## the reaction SiH2Br2* → SiH2Br* + Br* on Si-terminated tetragonal MoSi2(112)
rev-vdW-DF2 results
Br-Si distance in the transition state (breaking bond): 2.42 Å
magnitude of the transition state's imaginary frequency (rigid slab): 110 cm-1
net Bader charge on the adsorbate in the transition state: -0.13 e
zero-point correction to the forward barrier: -0.03 eV